Computed values

amorphous Si3N4 film surface with NH2 and NH site densities of 4.3 and 4.3 nm⁻², respectively, full inhibitor layer of hexafluoroacetylacetone (enol) (bound by Hhfac + NH2* → C5HO2F6* + NH3), 1.16 nm² supercell, coverage of 1.7 molecules/nm²
functional: r2SCAN+rVV10
remark: one patch of a glass that a learned potential made; the slab has a lower form
highest occupied level of the slab (relative to vacuum): -5.36 eV
lowest unoccupied level of the slab (relative to vacuum): -3.85 eV

initially bare anatase TiO2(101), after replacing 0.9 O per nm² by 2 Cl each, 1.16 nm² cell
functional: HSE06//r2SCAN+rVV10
highest occupied level of the slab (relative to vacuum): -8.55 eV
lowest unoccupied level of the slab (relative to vacuum): -5.07 eV

initially bare Si(100), with buckled dimers (p(2×2)), after adsorbing 5.1 H per nm², 1.18 nm² cell
functional: HSE06//r2SCAN+rVV10
remark: r2SCAN+rVV10 missed its lab check on level shifts
highest occupied level of the slab (relative to vacuum): -5.34 eV
lowest unoccupied level of the slab (relative to vacuum): -3.94 eV

non-crystalline InGaZnO4 bearing 6.9 surface OH groups per nm², reaction OH* + N2H4 → NHNH2* + H2O (surface group's replacement), 1.16 nm² surface cell
functional: r2SCAN+rVV10
remark: one patch of a glass that a learned potential made
highest occupied level of the slab (after the step, with any gaseous product gone, relative to vacuum): -5.16 eV
lowest unoccupied level of the slab (after the step, with any gaseous product gone, relative to vacuum): -3.33 eV
change in the cell's outward dipole (after the step, with any gaseous product gone, from the surface before the step): 0.42 e Å

OH-terminated SiO2(101) (α-cristobalite, single silanols, 4.9 OH nm⁻²), etch step (*O)TiF3 + HF(g) → *OH + TiF4(g) (HF breaking the last Ti-O back bond; once the site has reacted with 2 HF; Ti in place of the reacting Si atom; the site also has a dative bond to *OH), 1.63 nm² supercell
functional: r2SCAN+rVV10
highest occupied level of the slab (after the step, with any gaseous product gone, relative to vacuum): -7.89 eV
lowest unoccupied level of the slab (after the step, with any gaseous product gone, relative to vacuum): -1.43 eV
change in the cell's outward dipole (after the step, with any gaseous product gone, from the surface before the step): 0.36 e Å

amorphous HfO2 with 5.0 Cl per nm² put in place of OH, relative to a starting surface with 6.7 OH per nm², surface unit cell of 1.20 nm²
functional: HSE06//r2SCAN+rVV10
remark: a rebuilt layer, which a real surface needn't reach; one patch of a glass that a learned potential made
highest occupied level of the slab (relative to vacuum): -8.32 eV
lowest unoccupied level of the slab (relative to vacuum): -3.02 eV

Ge(100)-p(2×2) + 9.4 F/nm², adsorbed on the bare buckled-dimer surface, surface unit cell of 1.28 nm²
functional: HSE06//r2SCAN+rVV10
remark: a rebuilt layer, which a real surface needn't reach; r2SCAN+rVV10 missed its lab check on level shifts
highest occupied level of the slab (relative to vacuum): -7.63 eV
lowest unoccupied level of the slab (relative to vacuum): -5.97 eV

Si0.5Ge0.5(100), with OH on each dimer's Si and H on its Ge, on alternate sides of the row, 1.22 nm² surface unit cell
functional: HSE06-D3(BJ)//r2SCAN+rVV10
remark: one random arrangement of the alloy
highest occupied level of the slab (relative to vacuum): -4.98 eV
lowest unoccupied level of the slab (relative to vacuum): -3.09 eV

clean GaP(001)-2×4 with mixed dimers, reaction InCl(g) → InCl* (adsorption of a growth species), 2.36 nm² surface cell
functional: r2SCAN+rVV10
remark: its k-points omit Γ, so the gap may be too wide
highest occupied level of the slab (before adsorption, relative to vacuum): -4.89 eV
lowest unoccupied level of the slab (before adsorption, relative to vacuum): -3.42 eV
highest occupied level of the slab (with the molecule adsorbed, relative to vacuum): -4.97 eV
lowest unoccupied level of the slab (with the molecule adsorbed, relative to vacuum): -3.49 eV

4H-SiC(0001), with one H on each top Si atom, etch step (*C)3SiH + CH3(g) → (*C)3Si• + CH4(g) (CH3• taking H), 0.98 nm² cell
functional: r2SCAN+rVV10
remark: on the hexagonally stacked one of this polytype's two terraces
highest occupied level of the slab (before the step, relative to vacuum): -6.13 eV
lowest unoccupied level of the slab (before the step, relative to vacuum): -3.29 eV
change in the cell's outward dipole (at the transition state, from the surface before the step): 0.05 e Å

clean (10-10) facet of GaN, etch step *NH2 + *NH → *N + NH3(g) (NH3 forming from NH2 and a neighbouring NH; once the site has reacted with 3 HF), 0.99 nm² supercell
functional: r2SCAN+rVV10
remark: the initial surface may have a lower form
highest occupied level of the slab (before the step, relative to vacuum): -7.12 eV
lowest unoccupied level of the slab (before the step, relative to vacuum): -5.05 eV

non-crystalline Al2O3 with 7.2 surface OH groups per square nanometer, inhibitor layer of 1,2-ethanedithiol (bound by ethanedithiol + OH* → C2H5S2* + H2O), 1.11 nm² supercell, coverage of 0.9 molecules/nm²
functional: r2SCAN+rVV10
remark: one patch of a glass that a learned potential made; the slab has a lower form
highest occupied level of the slab (relative to vacuum): -5.55 eV
lowest unoccupied level of the slab (relative to vacuum): -1.95 eV

initially bare monoclinic ZrO2(-111), after replacing 5.3 O per nm² by 2 F each, 1.33 nm² cell
functional: r2SCAN+rVV10
highest occupied level of the slab (relative to vacuum): -8.69 eV
lowest unoccupied level of the slab (relative to vacuum): -4.59 eV

hydrogen-covered (110) surface of silicon, neutral Sn atom on Si's site, 1.25 nm² surface cell
functional: r2SCAN+rVV10
remark: its k-points omit Γ, so the gap may be too wide
highest occupied level of the slab (with Sn in the top atomic layer, relative to vacuum): -5.03 eV
lowest unoccupied level of the slab (with Sn in the top atomic layer, relative to vacuum): -3.53 eV
highest occupied level of the slab (with Sn in the second atomic layer, relative to vacuum): -5.00 eV
lowest unoccupied level of the slab (with Sn in the second atomic layer, relative to vacuum): -3.50 eV

initially bare bixbyite In2O3(111), after replacing 1.7 O per nm² by 2 Cl each, 1.78 nm² cell
functional: HSE06//r2SCAN+rVV10
highest occupied level of the slab (relative to vacuum): -7.86 eV
lowest unoccupied level of the slab (relative to vacuum): -5.38 eV

initially clean wurtzite ZnO(10-10) surface after adsorption of 1.5 HBr molecules per nm², surface unit cell of 1.34 nm²
functional: r2SCAN+rVV10
highest occupied level of the slab (relative to vacuum): -6.12 eV
lowest unoccupied level of the slab (relative to vacuum): -4.81 eV